Computed values

According to r2SCAN, YPd7Te2 (space group I4/mmm) has a density of states at the Fermi level of 0.47 per eV per atom.